BaVO2H [P4/mmm]
functional: HSE06
D(E) averaged from about 0.4 eV below to about 0.4 eV above E<sub>F</sub>: 0.003 states/eV per atom
largest local spin magnetic moment μ<sub>spin</sub>: 1.583 μB